Calculated properties

compound  space group  case  functional  remark  result
bare La2O3(0001) in its hexagonal phase  -  band of the torsion of CH3 bonded to N (mixed with the skeletal bend at N bonded to two C and two La; one mode per cell) at the reacting site after the step SiMe3(NMe2) → SiMe3* + NMe2*, simulation cell of 1.2 nm²  r2SCAN+rVV10  such values missed their lab check in r2SCAN+rVV10; the product may have lower forms; less sure, as it couples to atoms that were held  harmonic frequency 303 cm-1; harmonic band position after H → D exchange 263 cm-1
β-Si3N4(10-10) surface terminated with 4.5 NH2 and 4.5 NH per nm²  -  band of the Si-C stretch of CH3 bonded to Si (mixed with the rock of CH3 bonded to Si; 3 modes per cell) at the reacting site after the step N-H* + SiMe3(NMe2) → N-SiMe3* + HNMe2, simulation cell of 1.3 nm²  rev-vdW-DF2  such values missed their lab check in r2SCAN+rVV10; the product may have lower forms  intensity-weighted mean harmonic frequency 666 cm-1
hydroxylated m-HfO2(-111) surface (OH coverage: 2.3 nm⁻² terminal, 2.3 nm⁻² bridging)  -  band of the Hf-O stretch of OH bonded to two Hf (mixed with the bend of OH bonded to two Hf; the higher in wavenumber of 2 such; one mode per cell) at the reacting site before the step O-HfCl3* + H2O → O-HfCl2(OH)* + HCl (earlier: HfCl4 binds at O-H and loses Cl as HCl), simulation cell of 1.3 nm²  r2SCAN+rVV10  such values missed their lab check in r2SCAN+rVV10; less sure, as it couples to atoms that were held  harmonic frequency 605 cm-1
AlN(10-10), with one NH2 on each top Al and one H on each top N  -  band of the antisymmetric Al-N stretch of NH bonded to three Al (9 modes per cell), 0.9 nm² cell  r2SCAN+rVV10  -  intensity-weighted mean harmonic frequency 656 cm-1; harmonic band position after H → D exchange 617 cm-1
Ru(0001), with a quarter layer of O in hcp hollows (2×2)  -  band of the bend of CH bonded to two C and Pt (the 7th highest in wavenumber of 7 such; 2 modes per cell) at the reacting site after the step Pt(MeCp)Me3 → Pt(MeCp)Me2* + Me*, 1.0 nm² cell  DFT (PBEsol)  such values missed their lab check in r2SCAN+rVV10; the product may have lower forms  intensity-weighted mean harmonic frequency 767 cm-1
hydroxylated α-cristobalite SiO2(101) (single silanols, 4.9 OH/nm²)  -  band of the O-H stretch of hydrogen-bonded OH bonded to Si (mixed with the O-H stretch of hydrogen-bonded OH bonded to Hf and Si; one mode per cell) at the reacting site after the step O-HfI3* + H2O → O-HfI2(OH)* + HI (earlier: HfI4 binds at O-H and loses I as HI), simulation cell of 1.6 nm²  rev-vdW-DF2  such values missed their lab check in r2SCAN+rVV10; the product may have lower forms  harmonic frequency 3304 cm-1
wurtzite ZnO  P63mc  Ag on Zn's site next to interstitial Li, charge +1, Cs symmetry, local vibrational mode: the 3rd highest of 5, in a phonon gap  DFT (r2SCAN)  its lab check passed, but had no case like this  harmonic vibrational frequency 359 cm-1
alpha-Ge  -  complex formed by substitutional Ga and an interstitial O atom, at the measured lattice, charge -1, C1 but nearly Cs symmetry, local vibrational mode: the 2nd highest of 2  hybrid DFT (HSE06)  -  harmonic frequency calculated in the 64-atom host supercell with one k-point 449 cm-1
bare Mo(110)  -  band of the wag of H bonded to Mo and Si (one mode per cell) at the reacting site after the step SiH3* → SiH2* + H* (earlier: SiH4 dissociates at its bond to H), 1.1 nm² cell  DFT (PBEsol)  such values missed their lab check in r2SCAN+rVV10; the product may have lower forms  harmonic frequency 261 cm-1
clean Ir(111) surface  -  band of the Al-Cl stretch of Cl bonded to Al (one mode per cell) at the reacting site after the step AlCl3 → AlCl2* + Cl*, simulation cell of 1.0 nm²  DFT (PBEsol)  such values missed their lab check in r2SCAN+rVV10; the product may have lower forms  harmonic frequency 556 cm-1
wurtzite GaN  -  complex formed by Ga-site Ge and N-site P, charge +1, Cs symmetry, local vibrational mode: the highest of 3, mainly a stretch of Ge-P, in a phonon gap  HSE06 at r2SCAN's lattice  its lab check passed, but had no case like this  harmonic vibrational frequency 503 cm-1
4H-SiC  -  Si-site Mg, 4H polytype, charge 0, C3v symmetry, local vibrational mode: the highest of 3, mostly of atoms other than the defect's Mg, in a phonon gap  PBEsol at r2SCAN's lattice  its lab check passed, but had no case like this  harmonic frequency calculated in the 96-atom host supercell with one k-point 671 cm-1
C-type Y2O3  -  Y-site Al, charge -1, C1 but nearly C2 symmetry, local vibrational mode: the only one found about its light atoms, mostly of atoms other than the defect's Al  RPBE at r2SCAN's lattice  its lab check passed, but had no case like this; may lie within the host's longitudinal optical band  harmonic vibrational frequency 622 cm-1
rutile GeO2  -  O-site N, charge -1, C2v symmetry, local vibrational mode: the only one  DFT (r2SCAN)  its lab check passed, but had no case like this  harmonic vibrational frequency 1000 cm-1; harmonic vibrational frequency with the defect's ¹⁴N replaced by ¹⁵N 972 cm-1; harmonic frequency with ¹⁸O substituted for ¹⁶O at a nearby O site 996 cm-1
ZB GaAs  -  complex formed by Ga-site Si and the Ga vacancy, charge 0, Cs symmetry, local vibrational mode: the highest of 3  HSE06 at r2SCAN's lattice  the ground state's spin is unsure  harmonic frequency calculated in the 64-atom host supercell with one k-point 383 cm-1
Si(100)-(2×1) with 0.5 ML OH and 0.5 ML H (one of each on every dimer, OH all on one side of the row)  -  band of the Si-H stretch of SiH bonded to three Si (one mode per cell) at the reacting site before the step O-H* + O-HfCl3* → (O)2HfCl2* + HCl (earlier: HfCl4 binds at O-H and loses Cl as HCl), simulation cell of 1.2 nm²  DFT (PBEsol)  -  harmonic frequency 2120 cm-1
zinc-blende ZnSe  -  complex formed by Zn-site Al and an interstitial H atom, charge 0, C3v symmetry, local vibrational mode: the highest of 3, mainly a stretch of Al-H  DFT (r2SCAN)  -  harmonic vibrational frequency 1714 cm-1; harmonic frequency calculated in the 64-atom host supercell with one k-point 1716 cm-1; harmonic LVM frequency ω after D-for-H substitution at the defect 1229 cm-1
clean Al(111) surface  -  band of the skeletal bend at N bonded to two Al and two C (mixed with the symmetric Al-N stretch of N bonded to two Al and two C; one mode per cell) at the reacting site before the step SiMe3* → SiMe2* + Me* (earlier: SiMe3(NMe2) dissociates at its bond to NMe2), simulation cell of 1.1 nm²  DFT (PBEsol)  such values missed their lab check in r2SCAN+rVV10  harmonic frequency 490 cm-1